DFT results

According to DFT-HSE06, tetragonal Pb2Ba2P2O (I4/mmm, No. 139) has a min. optical phonon freq. at Γ (imag. as negative) of -127.8 cm⁻¹. According to DFT-HSE06, β-tungsten monoboride (+0.5% strain applied along the [001] axis) has a min. optical phonon freq. at Γ (imag. as negative) of 161.6 cm⁻¹. At the PET-MAD-S 1.6 (machine-learned potential) level, orthorhombic V2TiSi6 (C222, No. 21) shows a min. optical phonon freq. at Γ (imag. as negative) of 168.1 cm⁻¹. At the DFT-PBEsol level, KTlSeS (Ima2) shows a min. optical phonon freq. at Γ (imag. as negative) of 42.02 cm⁻¹. According to SevenNet-l3i5 (machine-learned potential), TiMo3CN3 (P3m1) has a min. optical phonon freq. at Γ (imag. as negative) of 64.32 cm⁻¹. According to DFT-r2SCAN, orthorhombic Ni2W (Immm, No. 71) (+2% (001) biaxial strain, out-of-plane dimension fixed) has a min. optical phonon freq. at Γ (imag. as negative) of 126.0 cm⁻¹. According to HSE06+D3, monoclinic I2Br (C2, No. 5) (remark: doubtful: it relaxed to a cell whose proportions differ from the given one's by over 8%) has a min. optical phonon freq. at Γ (imag. as negative) of 19.46 cm⁻¹. According to DFT-PBEsol, tetragonal AgY4La (P4/mmm, No. 123) has a min. optical phonon freq. at Γ (imag. as negative) of 52.61 cm⁻¹, a phonon-limited basal-plane resistivity at 300 K of 67.29 μΩ·cm, a ρph(300 K) along c of 148.5 μΩ·cm, an electron-phonon interaction constant lambda of 0.651 and a conduction-electron mean free path at 300 K of 1.846 nm. According to PET-OMat-S (machine-learned potential), CeCoGe3 (I4mm) has a min. optical phonon freq. at Γ (imag. as negative) of 96.70 cm⁻¹. According to optPBE-vdW, tetragonal AgPdY2 (P4/mmm, No. 123) (+2% (110) biaxial strain, out-of-plane dimension fixed) has a min. optical phonon freq. at Γ (imag. as negative) of 68.21 cm⁻¹. At the PET-OMAD-S (machine-learned potential) level, trigonal GePb2Te3 (P-3m1, No. 164) (at 6 GPa) shows a min. optical phonon freq. at Γ (imag. as negative) of 69.05 cm⁻¹. According to rVV10, rhombohedral H4SnNCl3 (R3, No. 146) (at 4.5 GPa) has a min. optical phonon freq. at Γ (imag. as negative) of 49.92 cm⁻¹.